HSE06 hybrid DFT predicts that amorphous indium magnesium oxide (In:Mg = 5:1 in atomic ratio) with interstitial hydrogen (145-atom sample no. 4, Fermi level at the conduction band minimum, against ½H2) (remark: a learned potential made the glass; the activation energy is too high, to judge by measurements on In-Ga-Zn oxides) has a formation plus migration energy for long-range diffusion, from the lowest-energy site, charge state +1 of -0.07 eV.
HSE06 hybrid DFT predicts that interstitial H in amorphous In-Ga oxide (In:Ga = 1:1) (180-atom sample no. 4, Fermi level at the conduction band minimum, against ½H2) (remark: a learned potential made the glass; the activation energy is too high, to judge by measurements) has a formation plus migration energy for long-range diffusion, from the lowest-energy site, charge state +1 of 0.23 eV.
HSE06 (relaxed in HSE06) gives amorphous tin zinc oxide (Sn:Zn = 1:1 in atomic ratio) with interstitial hydrogen (155-atom sample no. 4, Fermi level at the conduction band minimum, against ½H2) (remark: a learned potential made the glass; the activation energy is too high, to judge by measurements on In-Ga-Zn oxides) a formation plus migration energy for long-range diffusion, from the lowest-energy site, charge state +1 of 0.04 eV.